Calculated properties

Compound & Symmetry & Case & Functional & Remark & Result \\
\hline
ScAl7N8 & Cm & Bi on Sc's site, an ordered alloy & DD-RSH-CAM & spin-orbit coupling matters here, and is left out; a charge may not be stable & acceptor ionization energy (-1/0) 5.41 eV; acceptor level (-1/0) below E$_{c}$ 0.60 eV; double acceptor level (-2/-1) above E$_{v}$ 5.62 eV; double acceptor level (-2/-1) below E$_{c}$ 0.39 eV \\
Si(100)-(2×1), with one Br on each dimer atom & - & one impact of a neutral 25 eV Ar atom, incident along the normal, aimed at a point 0.1 Å from the middle of the widest gap between the top atoms, on a line that passes 1.90 Å from Si 1.2 Å below the top and 0.15 Å from Si 2.5 Å below the top, slab at 0 K, at the moment of the greatest force on the projectile & PBEsol on r2SCAN geometries & not checked against measurements; one trajectory, not a mean & potential energy relative to the slab at rest and the projectile at infinity 12.86 eV \\
reaction Al(Me-amd)Cl* → AlCl* + Me-amd* on Al-terminated Ni2Al3(10-11) & - & Me-amd: N,N'-dimethylacetamidinate & harmonic transition-state theory on rev-vdW-DF2 & this method missed its lab check on barriers & log₁₀ of the forward rate constant k$_{f}$ (s⁻¹) at 200 °C 5.4; log₁₀ of the forward rate constant k$_{f}$ (s⁻¹) at 300 °C 6.9; log₁₀ of the forward rate constant k$_{f}$ (s⁻¹) at 400 °C 8.0; base-10 logarithm of the per-site reverse rate constant in s⁻¹ at 300 °C and unit coverages 6.0 \\
Ta & Im-3m & dissolved Ir & RPBE on r2SCAN geometries & the same calculation in r2SCAN missed its lab check on differences between solutes & equilibrium activation energy for diffusion by the vacancy mechanism, relative to its most stable site 4.57 eV \\
Ni diffusion along the coincidence interface of Rh(111) with β-Si3N4(0001) & - & matched at 25:3 surface cells, rotated by 30°, Si3N4 strained by 2% and 2% & r²SCAN & this method missed its lab check; an idealized interface & segregation energy, E$_{seg}$, with respect to the most stable bulk site in Rh (negative for attraction) -0.33 eV \\
cubic Ru & No. 225 & under uniaxial tension along [211], all other stress components relaxed & r²SCAN & - & transverse strain along [01$\bar{1}$] at 1% tensile strain -0.3 %; transverse strain along [01$\bar{1}$] at 2.5% tensile strain -0.8 %; transverse strain along [01$\bar{1}$] at 5% tensile strain -1.4 % \\
cubic C & No. 227 & complex formed by a substitutional arsenic impurity and the carbon self-interstitial (As$_{C}$–C$_{i}$), charge 0, spin 1/2, about Cs symmetry, nucleus: C with 3 C at 1.33 to 1.45 Å and 1 As at 2.01 Å, part of the defect, 1.33 Å from the atom with the most spin & DD-PBE0 on HSE06 geometries & its atoms moved far from the named sites & A$_{iso}$(¹³C) -24.2 MHz; b(¹³C) (where A∥ = a + 2b) -2.20 MHz; Voronoi spin population of the atom 0.002 electrons \\
CH$_{3}$O(ads) → HCHO(ads) + H(ads) on the Rh(100) surface & - & - & harmonic transition-state theory on optB88-vdW//rev-vdW-DF2 & the same calculation in rev-vdW-DF2 missed its lab check on barriers & log₁₀ of the forward rate constant k$_{f}$ (s⁻¹) at 200 °C 7.6; log₁₀ of the forward rate constant k$_{f}$ (s⁻¹) at 300 °C 8.4; log₁₀ of the forward rate constant k$_{f}$ (s⁻¹) at 400 °C 9.1; base-10 logarithm of the per-site reverse rate constant in s⁻¹ at 300 °C and unit coverages 5.5 \\
SiH$_{4}$* dissociation to SiH$_{3}$* + H* on the (10$\bar{1}$2) face of Si-terminated NbSi$_{2}$ carrying 7.8 CH$_{3}$O per nm² & - & slab cell with a surface area of 1.53 nm² & rev-vdW-DF2 & this method missed its lab check on clean surfaces' barriers; the surface itself rearranges; the layer rearranges into a higher form than its reference, and a lower one may exist; no saddle was found on the path; it binds differently on the clean surface & E$_{max}$(covered) − E$_{max}$(clean) along the proposed path, each referenced to the gas 1.19 eV \\
Re_Ta substitutional defect in amorphous Ta$_{50}$Si$_{20}$N$_{30}$ & - & averaged over sites & RPBE on r2SCAN geometries & not checked against measurements; a learned potential made the glass; sites were chosen for an easy hop of the host's atom & jump barrier into an adjacent tantalum vacancy 1.79 eV \\
α-cristobalite SiO$_{2}$(101) surface with 4.9 single silanol groups/nm² & - & reaction O-SnMe(NMe2)2* + NH3 → O-SnMe(NH2)(NMe2)* + HNMe2 (co-reactant's ligand exchange; following O-H* + SnMe(NMe2)3 → O-SnMe(NMe2)2* + HNMe2; the grafted Sn is bonded to one O of the surface), A$_{cell}$ = 1.63 nm² & HSE06-D3(BJ)//r2SCAN+rVV10 & - & E$_{LUMO}$ − E$_{vac}$ of the slab after reaction, with any gaseous byproduct removed -1.22 eV \\
gas-phase dissociation Co(acac)(CO)⁺ → Co(CO) + acac⁺ (rearranged) & - & acac: acetylacetonato & ωB97M-V//ωB97X-D3(BJ) & not checked against measurements; spin-contaminated & 0 K dissociation energy 5.84 eV \\
Si-Si oxidation in SiHF$_{2}$-SiH$_{3}$ (Si cluster model) by aqueous H$_{2}$O$_{2}$ + HF & - & 3 extra explicit H2O, preassociated etchant at 1 mol/L, multistep oxidation & ωB97M-V/SMD//B3LYP-D4 & this method missed its lab check & free energy of activation ΔG$_{act}$ (25 °C, max. rise from reactants or any prior minimum) 58.2 kJ/mol; log10 of the pseudo-first-order Eyring rate constant per bond in s⁻¹ at 25 °C and 1 mol/L preassociated etchant 2.6 \\
bare Mo(110) & - & Si atom (bonded to 2 Cl, and to 3 Mo of the surface) of intact adsorbed SiCl2, coverage 0.89 per nm² & RPBE ΔSCF on r2SCAN+rVV10 geometries & its lab check passed, but had no case like this; at best metastable, as a reacted form is lower & Si 2p3/2 core-level binding energy relative to E$_{F}$ (calibrated against one experimental peak) 100.06 eV \\
dimerized (100) surface of Si$_{0.5}$Ge$_{0.5}$ with (2×1) periodicity and one chlorine atom adsorbed on each dimer atom & - & surface Cl atom (bonded to Mg of the adsorbate; 0.5 Å above the adsorbate-free surface's top heavy atom) beside reacted MgCp2 (turned into C10H10ClMg (with Cl from the slab, on Cl and Si)), θ = 0.82 nm⁻² & r2SCAN on r2SCAN+rVV10 geometries & one random arrangement of the alloy; other products may be lower & ground-state q$_{Bader}$(Cl) -0.80 e; Bader charge of Cl with the core hole (hole charge included) -0.03 e \\
rock-salt GaN co-doped with 4.17 at.% Mg and 4.17 at.% Ge (cation basis) & - & stress-free, Ga$_{44}$Mg$_{2}$Ge$_{2}$N$_{48}$ SQS supercell, one configuration & r²SCAN & the same calculation in r2SCAN+rVV10 missed its lab check & E − E$_{wz}$ 890.0 meV per formula unit \\
thermal ALD of IrSi on Si-terminated IrSi(011) (axes b < a < c) from Ir(acac)(CO)2, then Si3H8 & - & doses: 10 Pa for 2 s then 100 Pa for 10 s, with 5 s purges, acac: acetylacetonate & a mean-field microkinetic model on r2SCAN+rVV10//rev-vdW-DF2 (worse than guessing on published processes) & this model missed its lab check; growth from the precursor alone may be false; the precursor already loosens a ligand as it lands; the model has no sink for the precursor's carbon, so any that stays limits growth; saturation is unsure, as dense layers rebuild the surface; self-limited growth, off the film's composition, with solid SiO2 favoured & net GPC (Ir, 300 °C) 0.90 atoms/nm²; net GPC (Si, 300 °C) 1.5 atoms/nm² \\
aqueous cleavage of the Ge-Ge bond of GeH3-GeH3 (a cluster model of germanium) by HF2⁻ with NH4⁺ & - & reactants plus 3 explicit H2O, preformed etchant complex conc. 1 M, direct non-adduct route & ωB97M-V/SMD//B3LYP-D4 & this method missed its lab check & free energy of the pre-reaction complex with respect to the isolated reactants at 25 °C 33.0 kJ/mol; Gibbs energy of the transition state relative to the separated reactants (Ge-F forming, Ge-Ge breaking and H transfer, 25 °C) 145.9 kJ/mol; ΔG(separated reactants → product complex) at 25 °C 27.0 kJ/mol \\
polar tetragonal (P4mm) PbTiO$_{3}$(001) slab between the (001) faces of two short-circuited silver electrodes & - & 16 cation planes thick, TiO$_{2}$ bottom and PbO top terminations, fcc Ag coherently strained to the film, atomically sharp monodomain model, upward polarization (toward the top interface) & RPBE on r2SCAN+rVV10 geometries & not checked against measurements; the electrode is strained by up to 5.0%; sensitive to the k-mesh; a band edge is near the Fermi level in r2SCAN+rVV10, so carriers may spill into the film & out-of-plane electric field in the film (negative when opposite to the polarization) -2.9 MV/cm \\
glassy As$_{2}$Se$_{3}$ & - & reaction Se-Se + H2O → Se-OH + H-Se of one molecule with one Se-Se bond, one selected 2.36 Å bond with a low TS, the attacked Se bonded to 1 Se and 1 As, the leaving Se bonded to 1 Se and 1 As at 99° to the bond & r2SCAN+rVV10 & a learned potential made the glass; a higher saddle may lie on the way & calculated HOMO–LUMO gap of the transition-state cell at Γ 1.49 eV \\
Zr substituting for Hf at the 180° domain wall on (110) in ferroelectric orthorhombic (Pca2_1) HfO$_{2}$ & - & reversed tetragonal distortion with in-register polar layers, q = 0, site (0, 0, 0) of the nonpolar parent cell, 73 Å² of wall per defect & r2SCAN+rVV10 & - & smallest Zr bond length, most stable domain-wall configuration 2.05 Å; QTAIM (Bader) net charge of Zr at its lowest-energy position at the domain wall 2.70 e; shortest zirconium bond in the energetically preferred domain 2.03 Å; q$_{Bader}$(Zr) in the preferred domain 2.69 e \\
cubic Y$_{2}$O$_{3}$ & - & antimony hopping between interstitial positions, path: the lowest for long-range travel, charge -1 & HSE & a rival form or path lies close; not checked against measurements & migration volume (positive if pressure raises the barrier) -2.7 Å3; biaxial strain sensitivity of the activation energy for migration, (001) plane, tension positive, signed minimum over orientations -120 meV/%; maximum ∂E$_{m}$/∂ε$_{biax}$ over orientations, (001) plane, tensile strain positive 218 meV/%; (∂E$_{m}$/∂ε)_min over orientations, uniaxial stress along [110], tension positive -125 meV/%; maximum strain derivative of the migration barrier over orientations, uniaxial stress along [110] (tensile strain positive) 168 meV/% \\
amorphous multicomponent oxide with In, Ga and Zn cations in a mole ratio of 3:1:2 & - & O atom (bonded to 2 In and 2 Zn; 2.84 Å from the defect) at an O vacancy (charge +2; the missing O was bonded to 3 In; nearest metals In at 2.5 Å, In at 2.6 Å, In at 3.0 Å, Zn at 3.2 Å and Zn at 3.4 Å) & r²SCAN & not checked against measurements; a learned potential made the glass; without the cell's charged background, about 0.2 eV higher per unit of positive charge; with the core hole its sign may differ & initial-state O 1s core-level binding energy shift relative to the O average in the defect-free film -0.17 eV; initial-state ΔBE(O 1s) vs. the same atom without the defect 0.03 eV \\
clean amorphous Al$_{2}$O$_{3}$ & - & F atom (bonded to W, and to Al of the surface; one of 2 alike) of intact adsorbed WF6, θ = 0.90 nm⁻² & r2SCAN ΔSCF on r2SCAN+rVV10 geometries & not checked against measurements; one small patch, and a learned potential made the glass; partly dissociated, with a bond stretched by over 18%; at best metastable, as a reacted form is lower & E$_{B}$(F 1s) − E$_{B}$(F 1s, F bonded to W in WF$_{6}$ gas) -1.08 eV; initial-state contribution to the F 1s core-level shift relative to F bonded to W in gas-phase WF$_{6}$ -0.76 eV; F 1s core-level shift minus its initial-state part, relative to F bonded to W in gas-phase WF$_{6}$ -0.32 eV \\